clean TiC(100), ordered monolayer of the thiol C18H38S (R-SH → RS* + ½ H2, R = octadecyl), molecular coverage 3.57 nm⁻², 1 per periodic cell; r²SCAN+rVV10 on rev-vdW-DF2 geometries (remark: this kind of calculation missed its lab check; such changes were mostly too negative); ΔΦ -1.88 eV
clean TiN(100), ordered monolayer of the alkyne C20H38 (R-C≡CH → RCC* + ½ H2, R = octadecyl), molecular coverage 3.2 nm⁻², 2 per periodic cell; r²SCAN+rVV10 on rev-vdW-DF2 geometries (remark: this kind of calculation missed its lab check; such changes were mostly too negative); ΔΦ 0.88 eV